First-principles data

ruthenium aluminide in Pm$\bar{3}$m, cubic, (123)[11$\bar{1}$] shear loading, all other σ$_{ij}$ = 0
functional: DFT-r2SCAN
remark: run without spin, though a magnetic state lies lower at the highest stress
true shear stress at a shear strain of 1.4%: 1.45 GPa
true shear stress at a shear strain of 3.5%: 3.64 GPa
true shear stress at a shear strain of 7%: 7.40 GPa
true shear stress at a shear strain of 10.5%: 11.2 GPa
true shear stress at a shear strain of 14%: 14.7 GPa
true shear stress at a shear strain of 17.5%: 17.7 GPa

Al2O3 in R-3c, corundum-type structure, in shear on (01-12) along [0-111], other stresses relaxed
functional: DFT-r2SCAN
true shear stress at a shear strain of 1.4%: 2.73 GPa
true shear stress at a shear strain of 3.5%: 6.81 GPa
true shear stress at a shear strain of 7%: 13.6 GPa
true shear stress at a shear strain of 10.5%: 20.2 GPa
true shear stress at a shear strain of 14%: 26.2 GPa
true shear stress at a shear strain of 17.5%: 30.7 GPa